Calculated properties

compound & system & method & shortest In-Ru distance from the solute [Å] & net atomic charge of the In solute (Bader) [e] & indium solute atomic volume from Voronoi analysis [Å3] \\
\hline
In impurity at the (11$\bar{2}$1) symmetric tilt boundary with [1$\bar{1}$00] tilt axis in hexagonal close-packed Ru & lowest-energy site, one solute atom per 0.84 nm² & r2SCAN & 2.63 & 0.57 & 14.9 \\